[HSE06 on r2SCAN geometries] amorphous In-Ga-Zn oxide (In:Ga:Zn = 1:4:1), H atom (of a hydroxyl; nearest O at 0.993 and 1.61 Å; its O has Ga at 1.84 Å (which has 5 O), Zn at 1.93 Å (4 O)) at interstitial H (charge +1; as a hydroxyl; nearest metals Zn at 2.5 Å, Ga at 2.5 Å, Ga at 2.6 Å, Zn at 2.6 Å and Ga at 2.7 Å) (remark: such values missed their lab check, which had only other elements; a learned potential made the glass): ²H quadrupole coupling C_Q (eQV_zz/h) = 0.199 MHz, asymmetry η_Q of the quadrupole coupling tensor = 0.10
[r2SCAN+rVV10] amorphous ZrF4, reaction Zr* + F* + Si(CH3)3(OCH3)(g) → Zr(OCH3)* + SiF(CH3)3(g) at a top Zr atom (originally bonded to 6 F), 1.39 nm² cell (remark: not checked against measurements; one site of one small amorphous model): ligand uptake energy (negative = exothermic) = -0.51 eV
[LAK on r2SCAN geometries] amorphous indium gallium oxide with an atomic In:Ga ratio of 1:2, O atom (bonded to 2 In and 1 Ga at 1.88 to 2.11 Å), defect-free, quenched sample 7 (remark: such values missed their lab check; a learned potential made the glass): ¹⁷O quadrupole coupling constant (C_Q) = 3.69 MHz
[binary-encounter-Bethe (BEB) theory on G0W0 levels//ωB97X-D3(BJ)] gaseous InMe(OH2), name: aqua(methyl)indium (remark: this method missed its lab check): total electron-impact ionization cross section at the peak = 11.2 Å²